First-principles data

Calculations on Au3Ba6Sb2As (Immm) with r²SCAN+D4 yield a mixing energy relative to Ba2AuSb and Ba2AuAs in the Fm-3m structure of 0.473 meV/atom. Calculations on a neutral Pt vacancy in β-PtO2 (Pnnm) (24-atom cell, O-rich) with PBEsol (remark: doubtful) yield a defect formation enthalpy ΔH_f of 2.14 eV. With MS0, we obtain for an Au dopant on a Pd site (Au(Pd)) (site 3 of 4) in Pd9PtNb2 (P4/mmm) (1-in-18 replacement) a DOS within ~0.4 eV of E_F of 0.529 states/eV per atom. Calculations on CuBaO4 (P-1) with WC yield a formation energy per atom of -1.28 eV per atom. Calculations on Al2GaBP4(11-20) surface (P3m1) (slab thickness = 3.7 Å) with PBEsol yield a valence band maximum below the vacuum level of 5.31 eV. With BLYP+D3, we obtain for Ga3InP2As2(010) surface (Cm) (slab thickness = 4.0 Å) a valence band maximum below the vacuum level of 5.01 eV. With WC, we obtain for Ni4PtCo2 (Imm2) a DOS within ~0.2 eV of E_F of 1.153 states/eV per atom, a DOS spin polarization near E_F of -70.79 % and a maximum local spin moment of 1.753 Bohr magnetons. Calculations on Zn3AgRh2 (P4/mmm) with SevenNet-0 (machine-learned potential) yield an average volume per atom of 14.8 Å3/atom.